Calculated properties

## NaGaGe₂O₆ (C2/c), at 300 K
r²SCAN results
cubic forces at classical thermal displacements percent of harmonic: 15
four phonon percent of heat carrying phonons scattering: 15
tunnelling percent of conductivity: 15

## FeIn(BO₃)₂ (R-3)
r²SCAN+U results
highest phonon frequency: 1365 cm-1
highest longitudinal phonon frequency at gamma: 1365 cm-1
mean phonon frequency: 532 cm-1
Debye temperature of the mean phonon frequency: 1021 K
widest phonon gap: 282 cm-1
zero point energy: 99.0 meV/atom

## La₂Ag₂O₂SeS (P4mm)
r²SCAN results
strongest infrared line: 293 cm-1
strongest infrared line's intensity: 2707 km/mol
total infrared intensity: 5623 km/mol
highest polar longitudinal frequency: 531 cm-1

## Mg2OS (Pmmn), electrons
r²SCAN + SOC results
Seebeck coefficient at 900 K (doping 1e+18 per cm³): -592 μV/K
Seebeck coefficient at 900 K (doping 1e+19 per cm³): -395 μV/K
Seebeck coefficient at 900 K (doping 1e+20 per cm³): -210 μV/K
Seebeck coefficient at 900 K (doping 1e+21 per cm³): -84 μV/K

## K2PbBe2F8 (R-3m), holes
HSE06 + SOC results
Seebeck coefficient at 300 K (doping 1e+18 per cm³): 783 μV/K
Seebeck coefficient at 300 K (doping 1e+19 per cm³): 584 μV/K
Seebeck coefficient at 300 K (doping 1e+20 per cm³): 386 μV/K
Seebeck coefficient at 300 K (doping 1e+21 per cm³): 184 μV/K

## Sr3Fe2O5 (Immm), at 600 K
r²SCAN+U results
frequency below which heat is carried in 100 nm grains (50%): 94 cm-1
frequency below which heat is carried in 100 nm grains (90%): 315 cm-1

## ZrP₂Se₆ (R3)
r²SCAN+rVV10 and r²SCAN results
strongest Raman line: 223 cm-1
strongest Raman line percent of area: 26
strongest Raman line efficiency: 3300 ×10⁻⁹ per cm per sr
total Raman efficiency: 13000 ×10⁻⁹ per cm per sr
mean electronic permittivity: 7.47

## RbLiS (P4/nmm), at 300 K
r²SCAN results
frequency below which heat is carried in 100 nm grains (50%): 48 cm-1
frequency below which heat is carried in 100 nm grains (90%): 181 cm-1